crystal; space group; method; remark; formation energy from the elements [eV per atom]; measured
Cd5SnSe4Te2; Pmm2; PET-OMAD-S (machine-learned potential); -; -0.25; -
InAl2N2P; P3m1; r²SCAN; -; -0.60; -
ordered Cs2Rb0.5K0.5P; P-62m; PET-OMat-S (machine-learned potential); -; -0.17; -
CoRhNiAg; Cmm2; optPBE-vdW; doubtful: it includes the strain energy of another functional's geometry; 0.33; -
ZrPt8; I4/mmm; OFR2; doubtful: it includes the strain energy of another functional's geometry; -0.52; -
tritin tetroxide; P2_1/c; rVV10; -; -1.59; -
AlGeSb; P-3m1; r²SCAN; -; -0.02; -
Ag2ZnSiSeTe3; Cm; PET-MAD-S 1.6+D3(BJ) (machine-learned potential); -; -0.24; -
Cd2Zn4Se3Te3; P3m1; HSE06; -; -0.68; -
HfFeAuSi2; I-4m2; r²SCAN-L; -; -0.17; -
Li2NbVS4; P-6m2; WC; doubtful: it includes the strain energy of another functional's geometry; -1.34; -
Hf4InC2Sb; P-6m2; PBEsol; -; -0.81; -
AuZn5; P-62m; HSE06; doubtful: it includes the strain energy of another functional's geometry; -0.13; -
Zn7STe6; I-4m2; r²SCAN; -; -0.60; -
RbLiMgSe2; I-4m2; SevenNet-0 (machine-learned potential); -; -1.28; -
MgCoSn; P4/nmm; r²SCAN; doubtful; -0.04; -
AgTlSiSe4; I-4; r²SCAN; -; -0.37; -
CsCN; Pmmn; LDA; -; -0.24; CsCN (Pm-3m): formation enthalpy = -27 kcal/mol (298 K)
Sc4In3Te; Cmmm; PET-OMat-S (machine-learned potential); -; -0.40; -
Sr2CdBi2; Cmc21; LDA; doubtful: it includes the strain energy of another functional's geometry; -0.80; -
TaRh2; C2/m; PBEsol; -; -0.56; -
YRu2P2; P4/nmm; r²SCAN; -; -1.05; -
SrCaFeGeO6; P42/mmc; r²SCAN; -; -2.35; -
ordered GaSbTe2.5Se0.5; P1; AM05; doubtful: it includes the strain energy of another functional's geometry; -0.17; -